{"compound": "BaO3", "space_group": "Aea2", "system": "(010) surface, 10.7 Å film", "method": "HSE06", "surface energy σ [J m⁻²]": 0.38}
{"compound": "NbRbCs₂OF₅", "space_group": "#107", "method": "PBEsol", "remark": "doubtful: a missing or small moment may come from starting with too little spin, or none", "electronic density of states near the Fermi level (within about 0.4 eV) [states/eV per atom]": 0.299}
{"compound": "Cu₂NiIr", "space_group": "#99", "method": "LDA", "computed energy gap [eV]": 0.00}
{"compound": "hunchunite (PbAu₂)", "method": "r2SCAN", "computed electronic gap between occupied and empty levels [eV]": 0.000}
{"compound": "lithium tungstate-IV", "system": "(100) surface, 9.8-Å-thick slab", "method": "vdW-DF-C09", "E_vac − E_CBM [eV]": 2.07}
{"compound": "Pd₄W", "space_group": "#166", "system": "(101̄1) surface, 9.5-Å-thick slab", "method": "r2SCAN", "surface energy σ [J m⁻²]": 1.99}
{"compound": "TlGdSe₂", "space_group": "#166", "system": "(112̄0) surface, 8.3-Å-thick slab", "method": "PBEsol", "mean nearest-neighbour distance [Å]": 2.843, "slab thickness between the outermost nuclei [Å]": 6.279, "shortest interatomic distance [Å]": 2.720}
{"compound": "CuNiCo₄", "space_group": "#146", "system": "neutral carbon interstitial defect (Cᵢ), supercell size: 24 atoms, reference: pure elements", "method": "PBEsol", "remark": "doubtful", "defect formation energy [eV]": 1.05}
{"compound": "Sn₄Ge₁₁Si", "space_group": "#156", "system": "lead substituting for tin (Pb(Sn)) (site 3 of 4), 1/12 substitution", "method": "optPBE-vdW", "electronic density of states near the Fermi level (within about 0.4 eV) [states/eV per atom]": 0.156}
{"compound": "WGaInO₆", "space_group": "#113", "system": "neutral oxygen vacancy defect (Vac(O)) (next to 2 In and 1 W), supercell size: 36 atoms, reference: pure elements", "method": "PBEsol", "defect formation energy [eV]": 3.62}
{"compound": "GaIn₃P₃Sb", "space_group": "#38", "system": "neutral phosphorus antisite on the gallium site (P(Ga)), cell size N_atoms = 32", "method": "HSE06", "computed electronic gap between occupied and empty levels [eV]": 0.000}
{"compound": "Ga₄InP₄As", "space_group": "#160", "system": "(112̄0) surface, 7.9-Å-thick slab", "method": "HSE06", "surface energy σ [J m⁻²]": 0.72}
{"compound": "Cu₃Ca₂O₅", "space_group": "#65", "system": "(100) surface, 5.8-Å-thick slab", "method": "PBEsol", "workfunction [eV]": 4.30}
{"compound": "TiZrSe₄", "space_group": "#12", "method": "r2SCAN+D3(BJ)", "remark": "doubtful: the average over energy may be far from the value at the Fermi level itself, and can even change the other way", "electronic density of states near the Fermi level (within about 0.4 eV) [states/eV per atom]": 0.177}
{"compound": "Al₃Ga₅P₃As₅", "space_group": "#156", "system": "silicon substituting for gallium (Si(Ga)) (site 1 of 5), 1/15 substitution", "method": "r2SCAN+D3(BJ)", "substitutional energy [eV]": 1.73}
{"compound": "In₂STe₂", "space_group": "#44", "system": "(100) surface, 8.7-Å-thick slab", "method": "vdW-DF-cx", "computed E_g^dir [eV]": 1.410}
{"compound": "NiPt₄Fe₄", "space_group": "#139", "method": "EAM (force field)", "remark": "without LO-TO splitting", "highest optical phonon frequency at Γ [1/cm]": 271}
{"compound": "Rh₂SrAs₂", "space_group": "#139", "method": "WC", "electronic density of states near the Fermi level (within about 0.4 eV) [states/eV per atom]": 0.714}
{"compound": "MgPb2S2Se", "space_group": "P-3m1", "system": "(10-10) surface, 14.0 Å film", "method": "PBEsol", "ionization potential [eV]": 4.69}
{"compound": "Sc₅SbSe₅", "system": "film with its surfaces parallel to the (100) planes, ≈12-Å-thick layer, indices in the ordered crystal's lattice basis", "method": "PBEsol", "lattice parameter a [Å]": 5.475, "unit-cell edge length b [Å]": 7.688, "mean nearest-neighbour distance [Å]": 2.631, "distance between the outermost atomic planes [Å]": 9.925}
{"compound": "CuIr₅MoW₅", "space_group": "#6", "system": "neutral tungsten vacancy defect (Vac(W)) (site 1 of 5), supercell size: 24 atoms, reference: pure elements", "method": "PBEsol", "defect formation energy [eV]": 3.40}
{"compound": "Ag₂Cu₄La₂Sr", "space_group": "#38", "method": "r2SCAN", "average distance from Ag to its 3 nearest neighbors [Å]": 2.619}
{"compound": "Bi₄Sn₄RbCs₃", "space_group": "#8", "method": "PBEsol", "mean atomic volume [Å3/atom]": 41.7}
{"compound": "VMoSeTe₃", "space_group": "#12", "system": "ultrathin sheet, thickness of 2 layers", "method": "HSE06", "electronic density of states near the Fermi level (within about 0.2 eV) [states/eV per atom]": 0.381}